DFT results

According to G₀W₀@r²SCAN, K$_{3}$Ta$_{2}$AsS$_{11}$ (Cc) (structure relaxed at the r²SCAN level) has a theoretical direct band gap of 3.40 eV. When it is measured, the optical gap is 2.21 eV (powder, electronic absorption spectroscopy).